Calculated properties

## Ir2Cu2Ag2Ni (space group #8)
GGA-PBEsol results
remark: doubtful: the cell and its end members may not have kept one structure
energy of mixing ΔE_mix (reference states: NiAg2Cu4 and NiAg2Ir4, both in space group Cm): 94.86 meV/atom